a-HfO₂ functionalized with OH at 6.7 groups/nm², surface Hf atom (bonded to 6 O, and to Cl of the adsorbate; 1.3 Å below the adsorbate-free surface's top heavy atom) beside reacted GeCl4 (split into Cl3Ge (on O) and Cl (on Hf)), surface concentration Γ = 0.84 nm⁻² by PBEsol ΔSCF on r2SCAN+rVV10 geometries (remark: its lab check passed, but had no case like this; one small patch, and a learned potential made the glass; its calibration, in a metal, may not carry over; other products may be lower; less sure for a transition metal in a compound) -> Hf 4f7/2 core-level binding energy (CLBE, from the surface's pre-adsorption vacuum level, aligned to one measured peak) 20.99 eV